ZnCd2MgO4 [R3m], +5.4% shear strain between [0001] and [11-20] by PBEsol (remark: without LO-TO splitting) -> highest-frequency Γ mode without LO–TO splitting 587 cm-1
InCd2AgSe4 [I-42m] by vdW-DF-cx (remark: doubtful: the gap is so narrow that the bands may be crossed or inverted) -> calculated smallest direct gap 0.136 eV
AuMoNbTa [F-43m] by PBEsol -> density of states N(E) averaged over approximately EF ± 0.2 eV 0.826 states/eV per atom, mean Fermi velocity ⟨vF⟩ 3.785 10⁵ m/s, second-order elastic constant C11 213.3 GPa, second-order elastic constant C12 228.1 GPa, second-order elastic constant C44 85.54 GPa, unscreened plasma energy averaged over polarisation directions 4.501 eV
strontium metasilicate [R3m], on the lattice of SrCO3 by HSE06 -> calculated smallest direct gap 4.157 eV
spinel cadmium aluminum oxide [Fd-3m], +1.5% shear strain between [110] and [001] by r²SCAN -> E_strain 0.778 meV/atom, stress in shear 1.585 GPa
Zn2Mg4S4TeSe [Cm] by r²SCAN (remark: without LO-TO splitting) -> highest-frequency Γ mode without LO–TO splitting 352 cm-1
SnIn2ZnN4 [I-4], on the lattice of ZnGa2SnN4 by r²SCAN -> mean NN distance 1.964 Å, average In-site bond length (4 nearest neighbors) 2.054 Å
CaBaSbF [P4/nmm] by BEEF-vdW (remark: without LO-TO splitting) -> highest-frequency Γ mode without LO–TO splitting 225 cm-1
AgCdGaSe3 [Cm], on the lattice of AgCdInSe3 by PBEsol -> calculated band-gap energy 0.00 eV
InTeS [Cmcm], at 1.5 GPa by PET-OMAD-S (machine-learned potential) -> V/N 24.9 Å^3/atom
NiSrBa2O4 [C2/c] by PBEsol -> VRH shear modulus G 38.71 GPa, modulus of elasticity (Hill average) 100.5 GPa, highest phonon frequency at q = 0 for the cell used in the calculation 612.7 cm-1, largest on-site spin moment 1.232 Bohr magnetons, ΔH_mix relative to Ba3NiO4 (R-3c) and Sr3NiO4 (R-3c) 15.58 meV/atom, νH 0.298
NiV2Si2 [Immm], on the lattice of Nb2NiSi2 by r²SCAN -> mean NN distance 2.408 Å, average V-site bond length (15 nearest neighbors) 2.913 Å
NbTaHfC2 [C2] by HISS -> calculated band-gap energy 0.00 eV
Sn3AlPd2 [Pn-3m] by HSE06 -> calculated band-gap energy 0.00 eV
Heusler GaMnRu2 by rev-vdW-DF2 (remark: not the ground state) -> density of states N(E) averaged over approximately EF ± 0.2 eV 0.352 states/eV per atom, mean Fermi velocity ⟨vF⟩ 3.373 10⁵ m/s, spin polarisation in the vicinity of the Fermi level 62.15 %, largest on-site spin moment 2.472 Bohr magnetons
CuLiFrPo2 [I-4m2] by r²SCAN+D3(BJ)-ATM+SOC -> density of states N(E) averaged over approximately EF ± 0.2 eV 0.428 states/eV per atom
bismuthyl fluoride [R-3m], on the lattice of ErOF by PBEsol -> lowest q = 0 optical phonon frequency ν_opt (minus sign if imaginary) 77.22 cm-1
Ga2CaAs2 [R-3m] by r²SCAN0 -> calculated smallest direct gap 1.193 eV
Al4InN2As3 [I-4m2] by WC (remark: doubtful: it includes the strain energy of another functional's geometry) -> heat of formation -0.50 eV atom⁻¹
ZnCd3Te2S2 [Pmm2] by vdW-DF-cx -> directional harmonic mean hole mass ⟨1/mh*⟩⁻¹ 0.188 m_0, highest phonon frequency at q = 0 for the cell used in the calculation 283.2 cm-1
BiAuNaCs [Ama2] by GAM (remark: doubtful: it includes the strain energy of another functional's geometry) -> heat of formation -0.21 eV atom⁻¹
HgCs2Rb2P2 [R-3m] by PBEsol -> Debye temperature derived from elastic moduli 127.2 K
GaPtTi6 [Pm-3] by PET-MAD-S 1.6 (machine-learned potential) -> VRH shear modulus G 51.39 GPa, modulus of elasticity (Hill average) 136.1 GPa, second-order elastic constant C11 210.6 GPa, second-order elastic constant C12 87.98 GPa, second-order elastic constant C44 45.67 GPa, νH 0.324
GaInCdSe2Te2 [C2], +1.2% uniaxial strain along [001] by r²SCAN -> lowest q = 0 optical phonon frequency ν_opt (minus sign if imaginary) 49.37 cm-1, one-third of the trace of the high-frequency dielectric tensor 7.349, isotropically averaged refractive index n(λ → ∞) 2.711